Simulation summary

## trigonal Al3Ni2 [P-3m1], migration of the Al vacancy, self-diffusion
PBEsol on r2SCAN geometries results
remark: not checked against measurements; activation energies built on it missed their lab check
migration barrier (within the (001) plane): 0.55 eV
upper bound on the migration barrier (in all three dimensions): 0.91 eV